[r2SCAN+rVV10] NiAl(110) + 8.7 H/nm² (adsorbed on the bare surface), cell area 0.92 nm²: Q_Bader (mean, before modification) of surface Ni that ends up bonded to 2 added H = -1.81 e, Q_Bader (mean, after modification) of surface Ni bonded to 2 added H = -1.32 e, mean Ni–Al back-bond length before modification, for back bonds that stay intact, surface Ni bonded to 2 of the added H = 2.448 Å, mean bond distance from surface Ni carrying 2 added H to its back-bonded Al neighbors, intact bonds, after modification = 2.479 Å